Within r²SCAN ΔSCF on r²SCAN+rVV10 geometries, a surface Ru atom (bonded to 9 Ru, and to O of the adsorbate; 1.2 Å below the adsorbate-free surface's top heavy atom) beside intact adsorbed Si(OEt)4 on Ru(0001) slab with an ordered (2×2) overlayer of O adatoms in threefold hcp positions (¼ monolayer) (coverage 0.99 per nm²) (remark: its lab check passed, but had no case like this) is found to have a Ru 3d5/2 core-electron binding energy (CEBE) from EF on a scale anchored to one measured line of 279.59 eV, a Ru 3d5/2 CLS relative to the substrate component of -0.40 eV, a Ru 3d5/2 initial-state shift vs. the substrate line of -0.34 eV and a final-state (screening) contribution to the Ru 3d5/2 binding energy shift from the substrate line of -0.06 eV.

Within RPBE ΔSCF on r²SCAN+rVV10 geometries, a surface Ru atom (bonded to 6 Al and 4 Ru, and to N and Hf of the adsorbate; 0.2 Å above the adsorbate-free surface's top heavy atom) beside intact adsorbed HfCp(NMe2)3 on clean (110)-oriented RuAl surface (coverage 1.00 per nm²) (remark: its lab check passed, but had no case like this; partly dissociated, with a bond stretched by over 18%; its calibration, in a metal, may not carry over; at best metastable, as a reacted form is lower) is found to have a Ru 3d5/2 core-electron binding energy (CEBE) from EF on a scale anchored to one measured line of 278.98 eV.